Formula & Case & Theory & Remark & Saddle-point energy measured from the neutral passivated site and a gas-phase H$_{2}$ molecule at infinite separation [eV] \\
\hline
a Si dangling bond (backed by one Ge, one O and one Si) near the interface of HfO2/SiO2 on Si0.75Ge0.25(001) strained to Si & 0.6 Å into the Si0.75Ge0.25 from interface 1, the upper (001) face of Si0.75Ge0.25 against SiO2, total charge 0, reaction: Si-H + H′2 → Si-H′ + HH′ & HSE06 & one path at one site in one model; an end point may not be fully relaxed; more than one step, with one saddle converged; this method missed its lab check & 2.40 \\
silicon dangling bond with two Si neighbors and one O neighbor, near the interface of a HfO$_{2}$/SiO$_{2}$ bilayer on Si(001) & 0.6 Å into the Si from interface 1, the upper (001) face of Si against SiO2, total charge 0, reaction: Si-H + H′2 → Si-H′ + HH′ & RPBE & one path at one site in one model; more than one step, with one saddle converged; the same calculation in HSE06 missed its lab check & 2.55 \\
N DB with two Al back bonds and one Ga back bond near the Si$_{3}$N$_{4}$/Al$_{0.25}$Ga$_{0.75}$N interfaces on the polar faces & 0.8 Å into the Al0.25Ga0.75N from interface 2, the N face, (000-1), of Al0.25Ga0.75N against Si3N4, total charge 0, reaction: N-H + H′2 → N-H′ + HH′ & RPBE & one path at one site in one model; an end point may not be fully relaxed; more than one step, with one saddle converged; not checked against measurements & 1.45 \\
N(Si)2 dangling-bond defect near the interfaces of Si$_{3}$N$_{4}$ with the polar faces of GaN & 2.7 Å into the amorphous Si3N4 from interface 1, the Ga face, (0001), of GaN against Si3N4, total charge 0, reaction: N-H + H′2 → N-H′ + HH′ & HSE06 & one path at one site in one model; the bonds that change differ from those named; an end point may not be fully relaxed; more than one step, with one saddle converged; not checked against measurements & 2.19 \\